GGA-PBEsol gives CoCuAl2 intermetallic [#123] (at a pressure of 6 GPa) (remark: doubtful) a net magnetization of 0.06 μB/atom.
r²SCAN predicts that calcium vanadium silver oxide (Ca2V3Ag2O10) [#139] has a net magnetization of 0.03 μB/atom.
DFT-LDA gives GaAlNAs [P3m1] an average volume per atom of 16.2 Å^3/atom.
GGA-PBEsol gives hafnium tantalum carbide (HfTa2C3) [#65] a ρ_calc of 14.09 g cm⁻³, a mean distance to the closest neighbouring atom of 2.232 Å, a lattice parameter a of 4.492 Å, a unit cell dimension b of 13.47 Å and a unit cell dimension c of 4.490 Å.